- silver impurity at the CSL Σ9 (114)[1-10] symmetric tilt boundary in fcc copper, substitutional at a Cu site 1.0 Å from the GB plane, one solute per 1.08 nm²: r²SCAN (remark: this method missed its lab check) E_seg relative to a substitutional site in bulk Cu (negative if bound) -0.08 eV